Within DFT (r2SCAN), a (121) slab of orthorhombic perovskite LaGaO₃ is found to have an ionization potential of 6.4 eV.

The (100) surface of Zr3GeO7 in P-1 was studied in DFT (r2SCAN), where its ionization potential equals 6.4 eV.

A (0001) slab of trigonal Dy₂O₃ in P3̄m1, #164 was studied in DFT (r2SCAN) (remark: 4f levels left out), where its ionization potential equals 6.6 eV.

The (510) surface of B5AsP4 in C2221 was studied in r2SCAN+rVV10, where its ionization potential equals 5.7 eV.

The (0001) surface of RbNiVO4 in R-3 was studied in r2SCAN+U, where its ionization potential equals 4.1 eV.

A (100) slab of tetragonal K₂NiSnSe₄ in I4/mcm, #140 (no spin) was studied in DFT (r2SCAN), where its ionization potential equals 5.0 eV.

A (100) slab of cristobalite-type BAsO₄ was studied in DFT (r2SCAN), where its ionization potential equals 9.0 eV.

A (100) slab of orthorhombic CsNbBAsO₆ in Pna2₁, #33 was studied in DFT (r2SCAN), where its ionization potential equals 5.3 eV.

A (103) slab of orthorhombic MgNi₂O₃ in Immm, #71 was studied in r2SCAN+U, where its ionization potential equals 5.1 eV.

Within r2SCAN+rVV10, the (0001) surface of CaSb2Te4 in R-3m is found to have an ionization potential of 5.3 eV.

Within r2SCAN+rVV10, a (111̄) slab of α-Se₄N₄ is found to have an ionization potential of 5.9 eV.

Within r2SCAN+rVV10, a (010) slab of orthorhombic Al₇As₃P₂S₃ in Pmc2₁, #26 is found to have an ionization potential of 6.1 eV.